First-principles data

Calculations on a neutral Ta antisite on the Ge site (site 1 of 2) in TaTi$_{3}$Si$_{2}$Ge$_{2}$ in Pmm2 (relative to the pure elements, supercell of 32 atoms) with DFT-LDA (remark: doubtful: it includes the strain energy of another functional's geometry) yield a defect formation energy of 1.0 eV.

Calculations on neutral interstitial Ga in In$_{3}$GaN$_{4}$ in I-42m (simulation box of 32 atoms) with r2SCAN meta-GGA yield a calculated gap between filled and empty levels of 0.000 eV.

Calculations on a (11-20) film of ScPdSi (about 11 Å thick (on the ordered crystal's own axes), with Au for the outermost Pd) with DFT (PBEsol) yield a calculated band gap of 0.0 eV.

Calculations on a Sn atom occupying a Ga lattice site (site 2 of 8) in Ga$_{8}$Se$_{5}$S$_{3}$ in P3m1 (1 out of 24) with r2SCAN+D3(BJ) yield a lattice constant a of 3.716 Å, a lattice constant c of 31.73 Å, a mean distance from the doped site to its 4 nearest neighbours of 2.638 Å and a change in volume per atom of 1.288 %.

With r2SCAN meta-GGA, we obtain for SnGeC$_{4}$Si$_{2}$ in I-4 an elastic constant C44 of 202.2 GPa, an energy of mixing from SnGe5Si2 and SnC5Si2 in the I-4 structure of -269.4 meV/atom, a Poisson's ratio (Hill average) of 0.179, a Vickers hardness (empirical estimate) of 23.68 GPa, a longitudinal speed of sound in a polycrystal of 8.848 km/s and a transverse speed of sound in a polycrystal of 5.532 km/s.

Calculations on Ti$_{3}$Cu$_{2}$Al$_{4}$(001) surface in C2/m (6.8 Å slab) with optB88-vdW (remark: doubtful: it includes the strain energy of another functional's geometry) yield a surface energy of 1.7 J/m2.

With AM05, we obtain for YHfNi$_{2}$Al$_{4}$(010) surface in Amm2 (10.1 Å slab) a density of states within about 0.2 eV of the Fermi level of 0.510 states/eV per atom.

With r2SCAN meta-GGA, we obtain for Pb$_{4}$GeTe$_{5}$(100) surface in I4 (15.0 Å slab) a surface energy of 0.2 J/m2.

Calculations on RhPt$_{2}$Zn(100) surface in I4/mmm (3.8 Å slab) with optPBE-vdW yield a work function of 5.4 eV.

Calculations on CaPb$_{3}$Ge$_{2}$O$_{8}$ in C2 with r2SCAN meta-GGA (remark: doubtful) yield a hole mass (harmonic mean over directions) of 1.883 m_e.

With HSE06 hybrid DFT, we obtain for SrYSe$_{2}$F(100) surface in P4/nmm (8.1 Å slab) an electron affinity of 3.4 eV.

With HSE06+D3(BJ), we obtain for an ultrathin sheet of PtNiS$_{4}$ in P2/m (2 layers thick) an ionization energy of 6.1 eV.

Calculations on Mg$_{2}$Ni$_{3}$In(11-20) surface in P6$_{3}$/mmc (7.6 Å slab) with DFT-LDA yield a work function of 4.0 eV.

Calculations on NaH$_{2}$I in P2$_{1}$/m with HSE06+D3 yield a lattice constant a of 4.451 Å, a lattice constant b of 4.480 Å, a lattice constant c of 9.497 Å, a density of 2.666 g/cm³, a mean distance to the nearest neighbour of 1.824 Å and a β of the conventional cell of 91.76 °.

With HSE06 hybrid DFT, we obtain for a (110)-oriented film of Hf$_{2}$Au$_{3}$Cu (thickness t ≈ 7 Å) a calculated band gap of 0.0 eV.

With rigid-ion Morse (force field), we obtain for MgZn$_{3}$O$_{4}$(100) surface in Cmcm (7.8 Å slab) a surface energy of 2.9 J/m2.